| compound | symmetry | system | theory | result |
|---|---|---|---|---|
| NaNbO3 | Pm-3m | at 4 GPa | hybrid DFT (HSE06) | lowest zone-center optical phonon frequency (negative if imaginary) -181.1 cm^-1 |
| Ca3SO6 | R-3 | - | WC | lowest zone-center optical phonon frequency (negative if imaginary) 113.6 cm^-1 |
| Al₆Ga₂Ir | P6̄2m, hexagonal | - | DFT (PBEsol) | lowest zone-center optical phonon frequency (negative if imaginary) 92.12 cm^-1 |
| WTaN | P4/nmm, tetragonal | - | MACE-MPA-0 (machine-learned potential) | lowest zone-center optical phonon frequency (negative if imaginary) 64.40 cm^-1 |
| Mn₈PtPdCo₂ | C2/m, monoclinic | - | MACE-MPA-0 (machine-learned potential) | lowest zone-center optical phonon frequency (negative if imaginary) 73.85 cm^-1 |
| AlFe₄ | I4/m, tetragonal | - | PET-OMat-S (machine-learned potential) | lowest zone-center optical phonon frequency (negative if imaginary) 163.3 cm^-1 |
| Pd2PtCd2S8 | C2/m | - | SevenNet-l3i5 (machine-learned potential) | lowest zone-center optical phonon frequency (negative if imaginary) 30.01 cm^-1 |
| La₂CCl₂ | P3̄m1, trigonal | - | r2SCAN+D3(BJ) | lowest zone-center optical phonon frequency (negative if imaginary) -97.57 cm^-1 |
| W₆Zr₇O₃₀ | P3, trigonal | - | DFT (PBEsol) | lowest zone-center optical phonon frequency (negative if imaginary) 47.13 cm^-1 |
| SnSc₃C₂ | P6₃/mmc, hexagonal | - | SevenNet-l3i5 (machine-learned potential) | lowest zone-center optical phonon frequency (negative if imaginary) 53.96 cm^-1 |
| CuCrNb₄B₄ | P4/m, tetragonal | - | PET-OMat-S (machine-learned potential) | lowest zone-center optical phonon frequency (negative if imaginary) 156.8 cm^-1 |
| PtIrW₂ | Pmmm, orthorhombic | - | MACE-MPA-0 (machine-learned potential) | lowest zone-center optical phonon frequency (negative if imaginary) 97.72 cm^-1 |
| VNbN₂ | Pmm2, orthorhombic | - | DFT (PBEsol) | lowest zone-center optical phonon frequency (negative if imaginary) 263.6 cm^-1 |
| ZnPbHg6Se8 | Pm | - | PET-OMat-S (machine-learned potential) | lowest zone-center optical phonon frequency (negative if imaginary) 17.12 cm^-1 |
| Li4UO5 | I4/m | +2.25% biaxial strain in the (001) plane | hybrid DFT (HSE06) | lowest zone-center optical phonon frequency (negative if imaginary) 99.41 cm^-1 |
| C₄H₁₂Br₄CuN₂ | C2/c, monoclinic | external pressure of 3 GPa | rVV10 | lowest zone-center optical phonon frequency (negative if imaginary) 35.91 cm^-1 |
| SnAuCo₂ | P4/mmm, tetragonal | - | DFT (PBEsol) | lowest zone-center optical phonon frequency (negative if imaginary) 93.67 cm^-1 |
| Zn₃CdS₃Se | Cm, monoclinic | - | DFT (PBEsol) | lowest zone-center optical phonon frequency (negative if imaginary) 49.56 cm^-1; mean electronic dielectric constant ε∞ 6.403; polarization-averaged long-wavelength refractive index 2.530 |
| TiGeSe | P4/nmm | - | PET-MAD-S 1.6 (machine-learned potential) | lowest zone-center optical phonon frequency (negative if imaginary) 104.6 cm^-1 |
| Au2PdSn4 | R-3m | - | PET-OMAD-S (machine-learned potential) | lowest zone-center optical phonon frequency (negative if imaginary) 23.00 cm^-1 |
| Ti₇LaO₁₂ | Im3̄, cubic | - | MACE-MPA-0 (machine-learned potential) | lowest zone-center optical phonon frequency (negative if imaginary) -214.7 cm^-1 |
| Zn₄SSe₂Te | R3m, rhombohedral | - | PET-MAD-S 1.6 (machine-learned potential) | lowest zone-center optical phonon frequency (negative if imaginary) 43.05 cm^-1 |
| Ta2VFe3 | R-3m | - | DFT (PBEsol) | lowest zone-center optical phonon frequency (negative if imaginary) 128.1 cm^-1 |
| GaZn₂Au | P4/mmm, tetragonal | - | DFT (PBEsol) | lowest zone-center optical phonon frequency (negative if imaginary) 68.15 cm^-1; R at 589 nm 74.18 %; real part of the complex refractive index at 589 nm 2.740; imaginary refractive index (589 nm) 5.334; imaginary refractive index (193 nm) 1.792 |
| NiMo8 | I4/mmm | - | DFT (PBEsol) | lowest zone-center optical phonon frequency (negative if imaginary) 76.12 cm^-1 |
| Sc₃SbIn₂F₁₄ | Imm2, orthorhombic | - | PET-MAD-S 1.6 (machine-learned potential) | lowest zone-center optical phonon frequency (negative if imaginary) -87.37 cm^-1 |
| Ag₃Cu₂Sc₃ | P6̄2m, hexagonal | - | SevenNet-l3i5 (machine-learned potential) | lowest zone-center optical phonon frequency (negative if imaginary) 60.58 cm^-1 |
| Ti4Se3S | C2 | - | PET-OMat-S (machine-learned potential) | lowest zone-center optical phonon frequency (negative if imaginary) 135.0 cm^-1 |
| Al₅Ni₃ | C2/m, monoclinic | - | PET-OMat-S (machine-learned potential) | lowest zone-center optical phonon frequency (negative if imaginary) 104.4 cm^-1 |
| C₁₈H₁₀F₂N₂O₄ | P1̄, triclinic | - | r2SCAN+D3(BJ) | lowest zone-center optical phonon frequency (negative if imaginary) 61.22 cm^-1 |
| kotulskite (PdTe) | P63/mmc | - | DFT (PBEsol) | lowest zone-center optical phonon frequency (negative if imaginary) 77.96 cm^-1 |
| C₂H₅Cl | P2₁/c, monoclinic | external pressure of 2 GPa | r2SCAN+D3(BJ) | lowest zone-center optical phonon frequency (negative if imaginary) 44.49 cm^-1 |